Formula & System & Theory & Longest C-F bond length [Å] \\
\hline
gaseous C2F5CH2OH⁺ & doublet, cation of: 2,2,3,3,3-pentafluoro-1-propanol & ωB97X-D3(BJ) & 1.329 \\